| compound | symmetry | case | observed | functional | remark | theoretical E_g [eV] |
|---|---|---|---|---|---|---|
| MnCu4ZnIn2 | P4/mmm | - | - | PBEsol+DMFT | - | 0.00 |
| CdGa2O5Zn | R3m | 1 + 1 superlattice | - | hybrid DFT (HSE06) | - | 1.93 |
| Ba4GaHg3 | Pmm2 | - | - | HSE03 | - | 0.00 |
| orthorhombic perovskite KNbO3 | - | - | - | mBJ | - | 3.00 |
| Ni2Rh4TaW | Cm | 2 + 2 superlattice | - | hybrid DFT (HSE06) | - | 0.00 |
| NaSbSr | F-43m | - | - | vdW-DF | - | 1.74 |
| TiW | Pm-3m | - | - | WC | - | 0.00 |
| A15 Cr3Pt | - | - | - | hybrid DFT (HSE06) | - | 0.00 |
| K2AlInSb2 | P21/m | 4 + 4 superlattice | - | TPSS | - | 0.33 |
| AlB2 | P6/mmm | - | - | r2SCAN+rVV10 | - | 0.00 |
| Hf2Zr2S7Te | Cm | - | - | rev-vdW-DF2 | - | 0.00 |
| H2S2Sr | - | nanosheet, two layers, parallel, H over Sr | - | DFT-LDA | - | 3.37 |
| ordered SrPt2Sn0.5Ge0.5Si | P-4m2 | 1 + 1 superlattice | - | LAK | - | 0.00 |
| BaNiS3 | P6_3/mmc | - | - | hybrid DFT (HSE06) | doubtful | 0.68 |
| C2In2MnMo3 | P3m1 | - | - | PBEsol+DMFT | - | 0.00 |
| Co2FeRuSc8 | P2_12_12 | 2 + 2 superlattice | - | OFR2 | - | 0.00 |
| AlCoNiTa | F-43m | 1 + 1 superlattice | - | PBEsol+DMFT | - | 0.00 |
| BaGe2 | P-3m1 | - | BaGe2 (orthorhombic, Pnma): band gap = 1.0 eV | DFT-LDA | - | 0.00 |
| YCu4In | F-43m | - | - | hybrid DFT (HSE06) | - | 0.00 |
| AuCd2In2Rh | P4mm | 3 + 3 superlattice | - | DFT (PBEsol) | - | 0.00 |
| AlAs | P4_2/mnm | - | AlAs (phase not stated): band gap = 2.22 eV (77 K, indirect) | sX-LDA | - | 1.69 |
| ordered Mo0.5W0.5N | P-6m2 | 2 + 2 superlattice | - | DFT (PBEsol) | - | 0.00 |
| ordered In0.5Ga0.5As0.5Sb0.5 | P222_1 | - | - | hybrid DFT (HSE06) | - | 0.22 |
| GaP | P4_2/mnm | - | GaP (phase not stated): band gap = 2.26 eV (near room temperature) | SCAN0 | - | 2.65 |
| orthorhombic Ga2Se3 | - | - | Ga2Se3 (phase not stated): band gap = 1.9 eV | TASK | - | 1.82 |
| CuLiRu2Sc4 | P4/nmm | 2 + 2 superlattice | - | r2SCAN+SOC | - | 0.00 |
| MgO3Zr | R3c | - | - | hybrid DFT (HSE06) | - | 6.52 |
| La2MgPb | Fm-3m | - | - | AM05 | - | 0.00 |
| Co2FeNiZr8 | P42_12 | 2 + 2 superlattice | - | DFT (PBEsol) | - | 0.00 |
| BaCaCuLiO4 | Pmm2 | 2 + 2 superlattice | - | DFT (PBEsol) | - | 0.23 |
| AuCuMg4Sr2 | C2/m | 2 + 2 superlattice | - | DFT (r2SCAN) | - | 0.00 |
| ordered MnCoSi0.5Ge0.5 | P-6m2 | 1 + 1 superlattice | - | DFT (r2SCAN) | - | 0.00 |